Computed values

Cs3Bi2Cl9 (P321)
functional: PET-OMAD-S+D3(BJ) (machine-learned potential)
remark: doubtful
volume: 31.0 Å³ per atom

RhClI$_{2}$ (C2/m), 2D sheet, 2 layers
functional: DFT (LDA)
electron affinity: 4.63 eV

FeBi$_{2}$F$_{8}$ (C2/m), (010) surface, 7.3 Å film
functional: DFT-HSE06
magnetic moment: 0.36 μB per atom

VNi$_{3}$Se$_{4}$ (P$\bar{4}$3m)
functional: DFT-r2SCAN
lattice constant a: 5.399 Å

FrBe2BO3F2 (R32)
functional: DFT-r2SCAN
lattice constant a: 4.464 Å
lattice constant c: 22.02 Å

CuInTe$_{2}$ (I$\bar{4}$2d), W atom occupying an In lattice site, 1 in 8
functional: DFT-PBEsol
net spin moment of the cell: 1.002 μB
largest spin moment on one atom: 0.648 μB

VSn2, (0001) film, about 7 Å thick, with Pb for the outermost Sn
functional: HSE12s
work function: 3.89 eV

YZrB4 (P6/mmm), (11-20) surface, 6.4 Å film
functional: DFT-PBEsol
density of states within about 0.2 eV of the Fermi level: 0.556 states/eV per atom

Sc$_{3}$CP (Cmcm), (110) surface, 10.0 Å film
functional: PET-OMAD-S (machine-learned potential)
surface energy: 1.72 J/m²

Hg$_{2}$Ge$_{2}$P$_{3}$As (C2)
functional: HSE12
electron effective mass: 0.05 electron masses

rock-salt InSe, Nb atom occupying an In lattice site, 1 in 16
functional: DFT-HSE06
remark: doubtful
substitution energy: -0.15 eV

Y$_{2}$NiAl$_{8}$ (P4/mmm), neutral Al self-interstitial, 33-atom cell, from the pure elements
functional: BEEF-vdW
remark: doubtful: it includes the strain energy of another functional's geometry
formation energy: 1.21 eV

SrMgPt$_{2}$Sn (I$\bar{4}$m2)
functional: rev-vdW-DF2
density of states within about 0.4 eV of the Fermi level: 0.473 states/eV per atom

CV$_{2}$ (P$\bar{3}$m1), Ag atom occupying a vanadium lattice site, 1 in 18
functional: r2SCAN+SOC
density of states within about 0.4 eV of the Fermi level: 0.521 states/eV per atom

Sc$_{8}$As$_{2}$Se$_{5}$S (Immm)
functional: DFT-r2SCAN
mean distance from S to its 6 nearest neighbours: 2.729 Å

YbCu4In (F-43m), neutral In-on-Yb antisite, 24-atom cell, from the pure elements
functional: r2SCAN+D4
remark: doubtful: it includes the strain energy of another functional's geometry
formation energy: 1.81 eV

InAl$_{5}$As$_{6}$ (R3), neutral As vacancy defect (site 4 of 4), 24-atom cell
functional: DFT-HSE06
remark: doubtful
calculated widest gap near the Fermi level: 0.607 eV
net spin moment of the cell: 1 μB

In4Ga3AlP8 (Cm)
functional: DFT-r2SCAN
lattice constant a: 13.91 Å
lattice constant b: 8.036 Å
lattice constant c: 8.051 Å

Ba$_{3}$Be$_{3}$AsP$_{2}$H$_{3}$ (R3)
functional: DFT-PBEsol
remark: doubtful: two programs disagree under PBEsol
hole mass (harmonic mean over directions): 1.918 m_e

Hf$_{2}$NiAg$_{3}$ (P4mm), (110) surface, 9.7 Å film
functional: DFT-PBEsol
density of states within about 0.2 eV of the Fermi level: 0.654 states/eV per atom
largest spin moment on one atom: 0.000 μB

Cd4ZnS4Te (I-4m2)
functional: Stillinger-Weber (force field)
remark: without LO-TO splitting
highest zone-center phonon: 428 cm⁻¹

MgYCu$_{4}$ (F$\bar{4}$3m), neutral Y on the Mg site, 24-atom cell
functional: r2SCAN+SOC
density of states within about 0.4 eV of the Fermi level: 0.508 states/eV per atom

MgYScAl (F$\bar{4}$3m), neutral Y on the Al site, 32-atom cell, from the pure elements
functional: DFT-PBEsol
formation energy: 2.48 eV

Ba$_{2}$PdZn$_{3}$Ga$_{4}$ (P$\bar{4}$m2)
functional: DFT-PBEsol
density of states within about 0.4 eV of the Fermi level: 0.503 states/eV per atom